Calculated properties

According to r²SCAN+rVV10, the reaction [C5H13O2Si]* + Ru(tmm)(CO)3 → [C5H13O2Si]Ru(tmm)(CO)2* + CO (Ru(tmm)(CO)3 = tricarbonyl(trimethylenemethane)ruthenium) at a full inhibitor layer of trimethoxy(propyl)silane (bound by Si(nPr)(OMe)3 + H* → SiC5H13O2* + CH4O; 1.6 per nm²) on amorphous Ta2O5 with 4.7 OH per nm² (1.27 nm² cell) (remark: an unconfirmed saddle; one patch of a glass that a learned potential made; the slab has a lower form) has a transition-state Ru–O distance (reacting atoms) of 2.78 Å and a transition-state Ru–C distance (reacting atoms) of 2.84 Å.